Task: estimate the optB88-vdW on rev-vdW-DF2 geometries result for an ordered monolayer of the amine C10H6F17N (R-NH2 → RNH2*, R = 1H,1H,2H,2H-perfluorodecyl) on bare Au(111) (2.75 molecules per nm², 1 per cell) (remark: this kind of calculation missed its lab check; such changes were mostly too negative; noisy by about 0.05 eV; without the herringbone reconstruction).
Answer: work function shift relative to the uncoated surface -1.24 eV

Task: estimate the optB88-vdW on rev-vdW-DF2 geometries result for an ordered monolayer of the amine C4H11N (R-NH2 → RNH2*, R = butyl) on bare Al(111) (4.15 molecules per nm², 2 per cell) (remark: this kind of calculation missed its lab check; such changes were mostly too negative; noisy by about 0.05 eV; a thicker slab binds a little more weakly; its size may be too small, as electrons may leak into the layer).
Answer: work function shift relative to the uncoated surface -2.38 eV

Q: What does r2SCAN+rVV10 on rev-vdW-DF2 geometries give for an ordered monolayer of the thiol C6H6S (R-SH → RS* + ½ H2, R = phenyl) on clean (100) facet of ZrN (packing density 3.82 molecules/nm², 2 per supercell) (remark: this kind of calculation missed its lab check; such changes were mostly too negative)?
A: The work function shift relative to the uncoated surface is 1.13 eV.

Task: estimate the r2SCAN+rVV10 on rev-vdW-DF2 geometries result for an ordered monolayer of the carboxylic acid C7H5F9O2 (R-COOH → RCOO* + H*, R = 1H,1H,2H,2H-perfluorohexyl, H* on a surface anion) on bare monoclinic WO3(001) (1.84 molecules per nm², 1 per cell) (remark: this kind of calculation missed its lab check; such changes were mostly too negative; protons moved, so the layer isn't quite the equation's product).
Answer: surface-dipole contribution to the work function change on coating (vacuum-level step, no band bending) -1.07 eV